DFT results

When the band of the O-H stretch of OH bonded to Si (4 modes per cell) on hydroxylated (101) face of α-cristobalite SiO$_2$ with 4.9 OH nm⁻² present as single silanols (cell area 1.6 nm²) is calculated with DFT-PBEsol (remark: not checked against measurements; rough, from few k-points), the infrared band strength per cell, summed over the two in-plane axes is 1500 km/mol.